Calculated properties

## GaN(10-10), with one NH2 on each top Ga and one H on each top N, recoil ejection of NH2 from the surface, kick along the outward normal to the group NH2 as a whole, which has 1 N-Ga bond to the surface and whose N lies 0.73 Å below the highest atom, 0.99 nm² cell at 0 K
r2SCAN molecular dynamics results
remark: not checked against measurements
residual outward E_trans of escaped NH2 (est., E_recoil = 4.192 eV): 0.14 eV
residual outward E_trans of escaped NH2 (est., E_recoil = 5.711 eV): 1.72 eV